Simulation summary

Q: What does RPBE//rev-vdW-DF2 give for Si(CH3)(OH) adsorbed on Ru(0001) (remark: the same calculation in rev-vdW-DF2 missed its lab check)?
A: The formation energy relative to CH4(g), SiH4(g), H2O(g) and H2(g) is -1.27 eV.